According to DFT (PBEsol), C3Ge5 (Cm) (-1.5% biaxial strain in the (001) plane) has a DOS near E_F (about ±0.2 eV) of 0.141 states/eV per atom and a mean in-plane normal stress in the tension-positive convention of -2.409 GPa.